According to HSE06 hybrid DFT, the point defect In_{Tl} (6-fold site) in monoclinic Tl3Cs2Br5 (C2/m) (1 in 9) (remark: doubtful: it includes the strain energy of another functional's geometry) has a substitution energy of 0.50 eV.
According to HSE06 hybrid DFT, the point defect Sr_{Pb} in monoclinic PbThRb2S4 (P2/m) (1 in 4) has a substitution energy of -3.48 eV.
According to r2SCAN meta-GGA, the point defect Re_{Pt} in L12 Pt3V (1 in 24) (remark: doubtful: it includes the strain energy of another functional's geometry) has a substitution energy of 0.64 eV.
At the AM05 level, the point defect Mg_{Sc} in NaCl-type scandium monosulfide (1 in 16) (remark: doubtful: it includes the strain energy of another functional's geometry) shows a substitution energy of 1.18 eV.
According to GGA-PBEsol, the point defect Cd_{Mg} (13-fold site) in tetragonal CuSc4Mg3 (P4/mmm) (1 in 12) has a substitution energy of -0.63 eV.
At the r2SCAN meta-GGA level, Hg substituting for In (site 1 of 5) in Ba2In7Al (C222) (1 in 21) shows a substitution energy of 0.07 eV.
At the SevenNet-0 (machine-learned potential) level, P substituting for Se in WSeTe (Pmmn) (1 in 8) (remark: doubtful: it includes the strain energy of another functional's geometry) shows a substitution energy of 0.41 eV.
According to r²SCAN+rVV10, the point defect Ta_{Nb} (site 2 of 3) in monoclinic WNb3SeTe7 (Cm) (1 in 9) (remark: doubtful: it includes the strain energy of another functional's geometry) has a substitution energy of 0.40 eV.